Y8C3NSe4 (R-3m)
functional: LDA
remark: doubtful: it includes the strain energy of another functional's geometry
formation energy: -1.4 eV/atom

SrNiCuSi (R3m)
functional: SevenNet-0 (machine-learned potential)
formation energy: -0.4 eV/atom

Sr2BiSbO2S3 (Cm)
functional: PBEsol
formation energy: -1.6 eV/atom

Fr9BiSb2 (Immm)
functional: r2SCAN
formation energy: -0.4 eV/atom

Mg4IrCu2 (R-3m)
functional: LDA
remark: doubtful: it includes the strain energy of another functional's geometry
formation energy: -0.1 eV/atom

Sn3TeSe3 (P21/m)
functional: MACE-MPA-0 (machine-learned potential)
formation energy: -0.3 eV/atom

Cr3Rh4 (C2/m)
functional: AM05
remark: doubtful: it includes the strain energy of another functional's geometry
formation energy: 0.0 eV/atom

ZnIn2S4 (zinc thioindate) (P-42m)
functional: PET-OMat-S (machine-learned potential)
formation energy: -0.6 eV/atom

Mo3GaB3 (Imm2)
functional: HSE06
remark: doubtful: it includes the strain energy of another functional's geometry
formation energy: -0.3 eV/atom

Cr2CoNi5 (I4/mmm)
functional: r2SCAN
remark: doubtful
formation energy: 0.0 eV/atom

rock-salt SrS (Fm-3m)
functional: r2SCAN
formation energy: -2.5 eV/atom
observed: formation enthalpy = -108.1 kcal/mol (NaCl type)

Cd3HgSe4 (Pmn21)
functional: PBEsol
formation energy: -0.5 eV/atom